hydroxylated monoclinic HfO2 (-111) facet with 2.3 terminal OH and 2.3 μ-OH groups per nm², Cl atom (bonded to Zr, and to Hf of the surface; one of 2 alike) of intact adsorbed ZrCl4, 0.76 nm⁻² coverage by r²SCAN ΔSCF on r²SCAN+rVV10 geometries (remark: its lab check passed, but had no case like this; at best metastable, as a reacted form is lower; a bond of the surface opens) -> Cl 2p3/2 XPS binding energy referred to the vacuum level of the surface before adsorption and calibrated to a single measured peak 203.69 eV
bare amorphous InGaZnO4, Cl atom (bonded to Si, and to Zn of the surface) of intact adsorbed SiH2Cl2, coverage 0.86 per nm² by PBEsol ΔSCF on r²SCAN+rVV10 geometries (remark: its lab check passed, but had no case like this; one small patch, and a learned potential made the glass; at best metastable, as a reacted form is lower) -> Cl 2p3/2 XPS binding energy referred to the vacuum level of the surface before adsorption and calibrated to a single measured peak 206.67 eV
bare (111)-oriented iridium surface, Cl atom (in Cl3OW; bonded to W, and to Ir of the surface; Cl-W 2.48 Å, Cl-surface Ir 2.43 Å) of reacted WOCl4 (split into Cl3OW (on Ir) and Cl (on Ir)), 0.98 nm⁻² coverage by RPBE ΔSCF on r²SCAN+rVV10 geometries (remark: its lab check passed, but had no case like this; other products may be lower) -> Cl 2p3/2 XPS peak position on a Fermi-referenced binding-energy scale calibrated with one measured line 198.51 eV
clean GaAs(110), Cl atom (in Cl3Si; bonded to Si; one of 3 alike) of reacted SiCl4 (split into Cl3Si (on As) and Cl (on Ga)), 0.74 nm⁻² coverage by r²SCAN ΔSCF on r²SCAN+rVV10 geometries (remark: its lab check passed, but had no case like this; other products may be lower) -> Cl 2p3/2 XPS binding energy referred to the vacuum level of the surface before adsorption and calibrated to a single measured peak 205.02 eV
bare (0001)-oriented ruthenium surface, Cl atom (in Cl2Ti; bonded to Ti, and to Ru of the surface; one of 2 alike) of the adsorbed product of the step TiCl3* → TiCl2* + Cl* (earlier: TiCl4 dissociates at its bond to Cl), 0.99 nm⁻² coverage by PBEsol ΔSCF on r²SCAN+rVV10 geometries (remark: its lab check passed, but had no case like this; the product may have lower forms) -> Cl 2p3/2 XPS peak position on a Fermi-referenced binding-energy scale calibrated with one measured line 198.70 eV
bare (111)-oriented copper surface, Cl atom (bonded to 3 Cu of the surface; one of 2 alike) of reacted SO2Cl2 (split into O2S (on Cu) and 2 × Cl (on Cu)), 1.14 nm⁻² coverage by RPBE ΔSCF on r²SCAN+rVV10 geometries (remark: its lab check passed, but had no case like this; other products may be lower) -> Cl 2p3/2 XPS peak position on a Fermi-referenced binding-energy scale calibrated with one measured line 198.39 eV
clean C54-TiSi2(001), Cl atom (bonded to Ti of the surface; one of 2 alike) of reacted SiH2Cl2 (split into SiH2 (on Si and Ti) and 2 × Cl (on Ti)), 0.64 nm⁻² coverage by r²SCAN ΔSCF on r²SCAN+rVV10 geometries (remark: its lab check passed, but had no case like this; the thin slab distorts; the surface is metastable, as it has a lower form; other products may be lower) -> Cl 2p3/2 XPS peak position on a Fermi-referenced binding-energy scale calibrated with one measured line 197.99 eV
β-Si3N4(0001) with 6.0 NH2 and 6.0 NH per nm², Cl atom (bonded to Al; one of 3 alike) of intact adsorbed AlCl3, coverage 0.67 per nm² by PBEsol ΔSCF on r²SCAN+rVV10 geometries (remark: its lab check passed, but had no case like this) -> Cl 2p3/2 XPS binding energy referred to the vacuum level of the surface before adsorption and calibrated to a single measured peak 203.20 eV